Computed values

At the r2SCAN level, a Ge dangling bond back-bonded to three Ge atoms near the GeO2/Ge(001) interface (1.5 Å into the Ge from interface 2, total charge +1, reaction: Ge-H + H in a bond of the channel → bare Ge + H2) (remark: one path at one site in one model; an end point may not be fully relaxed; not checked against measurements) shows an IS energy vs. isolated DB⁰ + H2(g) + h⁺ at the Ge VBM of 0.41 eV. At the HISS level, a Ge dangling bond back-bonded to three Ge atoms near the SiO2/Ge(001) interface (0.7 Å into the Ge from interface 1, total charge +1, reaction: Ge-H + H on an anion → bare Ge + H2) (remark: one path at one site in one model; the reactants have a lower arrangement; not checked against measurements) shows an IS energy vs. isolated DB⁰ + H2(g) + h⁺ at the Ge VBM of -0.16 eV.